hydroxylated monoclinic HfO2(001), with 7.6 bridging OH per nm², then modified (added HCl: 0.9 per nm²), recoil ejection of Cl from the surface, primary knock-on atom Cl in the topmost position, 1 Cl–Hf bond to the slab, directed along the normal toward vacuum, 1.06 nm² cell, 0 K by r²SCAN (remark: not checked against measurements) -> E_removal (neutral Cl to infinite separation, unrelaxed) 5.66 eV
H-terminated Si(111) (one H per surface Si) after addition of 3.5 HF per nm², recoil ejection of SiH2F from the surface, COM kick to SiH2F along the outward normal, 1 Si-Si bond to slab, group's Si at depth 0.64 Å from topmost atom, A_cell = 1.15 nm², T = 0 K by RPBE on r2SCAN geometries (remark: the same calculation in r2SCAN missed its lab check on differences between elements' cohesive energies) -> frozen-fragment dissociation energy for loss of neutral SiH2F 2.69 eV
MoS2 monolayer with 1.4 added F atoms/nm², recoil ejection of SF2 from the surface, center-of-mass impulse on SF2 along the outward normal, with its S atom 1.35 Å below the highest atom and 3 S-Mo bonds to the substrate, cell area 1.40 nm², T = 0 K by HSE06 on r2SCAN geometries (remark: not checked against measurements) -> frozen-fragment dissociation energy for loss of neutral SF2 2.60 eV
OH-terminated a-Al2O3, reconstructed, then dosed with HCl at 0.9 nm⁻², recoil ejection of Cl from the surface, chlorine at a depth of 0.34 Å from the slab's highest atom, attached through 1 Cl–Al bond, recoiling perpendicularly outward, 0 K, 1.11 nm² cell by HSE06 on r2SCAN geometries (remark: not checked against measurements; a learned potential made the glass) -> E_removal (neutral Cl to infinite separation, unrelaxed) 5.46 eV
(111)-oriented aluminum with 29.0 × 10¹⁴ fluorine atoms/cm² added to its bare surface, recoil ejection of F from the surface, F recoil perpendicular to and away from the surface, outermost site, 2 F–Al surface bonds, cell area 0.83 nm², 0 K by RPBE on r2SCAN geometries (remark: the same calculation in r2SCAN missed its lab check on differences between elements' cohesive energies) -> E_removal (neutral F to infinite separation, unrelaxed) 7.32 eV
chlorinated rutile TiO2(110), with 2.6 terminal Cl and 2.6 bridging Cl per nm², recoil ejection of O from the surface, O bonded to 2 Ti atoms of the slab and 1.26 Å lower than the highest atom, initial velocity along the outward normal, 1.15 nm² supercell, T = 0 K by r²SCAN (remark: not checked against measurements) -> E_removal (neutral O to infinite separation, unrelaxed) 7.87 eV
bare WC(0001), ending in W, recoil ejection of W from the surface, W recoil perpendicular to and away from the surface, outermost site, 3 W–C surface bonds, cell area 0.88 nm², 0 K by r²SCAN (remark: not checked against measurements; the free atom's calculated spin isn't the real one's) -> E_removal (neutral W to infinite separation, unrelaxed) 12.35 eV
reconstructed a-Si3N4 surface with NH2 and NH groups, further modified with 6.9 HF per nm², recoil ejection of SiF2(NH2)(NH3) from the surface, kick along the outward normal to the group fragment of 1 Si, 2 F, 2 N and 5 H as a whole, which has 1 Si-N bond to the surface and whose Si lies 1.24 Å below the highest atom, 1.16 nm² cell at 0 K by PBEsol on r2SCAN geometries (remark: not checked against measurements; a learned potential made the glass) -> frozen-atom removal energy (to take neutral fragment of 1 Si, 2 F, 2 N and 5 H far away with every atom frozen) 5.95 eV
initially bare TiN(100), then modified (added O: 8.4 per nm²), recoil ejection of N from the surface, kick along the outward normal to the N atom, which has 3 N-Ti bonds to the surface and lies 2.26 Å below the highest atom, 0.71 nm² cell at 0 K by r²SCAN (remark: not checked against measurements) -> E_removal (neutral N to infinite separation, unrelaxed) 7.43 eV
initially bare Ge(100), with buckled dimers (p(2×2)), then modified (added Br: 1.6 per nm²), recoil ejection of GeBr from the surface, kick along the outward normal to the group GeBr as a whole, which has 3 Ge-Ge bonds to the surface and whose Ge lies 2.18 Å below the highest atom, 1.28 nm² cell at 0 K by r2SCAN+rVV10 on r2SCAN geometries (remark: the same calculation in r2SCAN missed its lab check on differences between elements' cohesive energies) -> frozen-fragment dissociation energy for loss of neutral GeBr 4.86 eV
(111)-oriented copper with 6.1 × 10¹⁴ oxygen atoms/cm² added to its bare surface, recoil ejection of Cu from the surface, 0 K, 0.66 nm² cell, Cu kicked outward along the normal, 9 Cu-Cu and 1 Cu-O bonds to the surface, 1.13 Å below the topmost atom by r²SCAN (remark: this method missed its lab check on differences between elements' cohesive energies) -> E_removal (neutral Cu to infinite separation, unrelaxed) 5.14 eV
SiO2(101) (α-cristobalite) with 4.9 single silanols/nm², post-modified with 1.2 HF/nm², recoil ejection of H2O from the surface, H2O kicked as a whole along the outward surface normal, no covalent bonds to the surface, H 0.12 Å below the highest atom, 1.63 nm² cell, 0 K by r²SCAN (remark: not checked against measurements) -> frozen-fragment dissociation energy for loss of neutral H2O 0.87 eV